When Ag8Ga7MoTe4S12 (P1, triclinic) is calculated with r2SCAN, the heat of formation is -0.47 eV per atom.
We ran r2SCAN+rVV10 on BaHgO2 (P6_3/mcm, hexagonal) and found that its heat of formation is -1.72 eV per atom.
When beta-aluminum telluride (P2_1/c, monoclinic) is calculated with r2SCAN+D4, the heat of formation is -0.54 eV per atom. Measurements on Al2Te3 (phase not stated) find a formation enthalpy of -78 kcal/mol (298 K, combustion microbomb calorimetry).
We ran r2SCAN on Ti2WC2N (P6_3/mmc, hexagonal) and found that its heat of formation is -1.02 eV per atom.
We ran r2SCANh on ZrCuGa (F-43m) and found that its heat of formation is -0.46 eV per atom.
When CsCuMo3O10 (Pnma, orthorhombic) is calculated with r2SCAN+U, the heat of formation is -1.88 eV per atom.
When W3MoS8 (P-6m2) is calculated with r2SCAN+D4, the heat of formation is -0.94 eV per atom.
We ran r2SCAN on CaNd2Os3Si9 (I4mm, tetragonal) and found that its heat of formation is -0.57 eV per atom.
We ran r2SCAN on CeCuSb (P6_3/mmc, hexagonal) and found that its heat of formation is -0.87 eV per atom.
When NiBO3 (R-3, rhombohedral) is calculated with r2SCAN, the heat of formation is -1.77 eV per atom.
We ran r2SCAN+U on Ni16SnSi7O32 (P-43m, cubic) and found that its heat of formation is -1.98 eV per atom.
We ran r2SCAN on W4Ni2Rh3Ir7 (Pm, monoclinic) and found that its heat of formation is -0.30 eV per atom.
We ran r2SCAN+rVV10 on CuAlSiTe4 (I-4) and found that its heat of formation is -0.26 eV per atom.
We ran r2SCAN on HgInPSe (Pmn21) and found that its heat of formation is -0.34 eV per atom.
When stillwellite-type barium borophosphate is calculated with r2SCAN, the heat of formation is -2.91 eV per atom.
When Y4Rh3Pt9 (R-3m, rhombohedral) is calculated with r2SCAN, the heat of formation is -0.91 eV per atom.
We ran r2SCAN on Sc5Os4In (P4/m) and found that its heat of formation is -0.47 eV per atom.
When Rb2VSe3 (Cmcm) is calculated with r2SCAN+rVV10, the heat of formation is -1.23 eV per atom.
When SrMgBeN2 (P-1) is calculated with HSE06, the heat of formation is -0.80 eV per atom.
We ran PBEsol on MgCu2-type YPt2 and found that its heat of formation is -1.10 eV per atom.
When ThZnAsN (P4/nmm, tetragonal) is calculated with r2SCAN, the heat of formation is -1.32 eV per atom.
We ran HSE06 on boron phosphide (P6_3mc, hexagonal) and found that its heat of formation is -0.49 eV per atom. Measurements on BP (cubic, F-43m) find a formation enthalpy of -115.5 kJ/mol (298 K).
When HfGeSe3 (R-3, rhombohedral) is calculated with r2SCAN+rVV10, the heat of formation is -0.90 eV per atom.
When NaLi2Sr8Cu2Si4Cl5 (R-3m, rhombohedral) is calculated with HSEsol, the heat of formation is -1.18 eV per atom.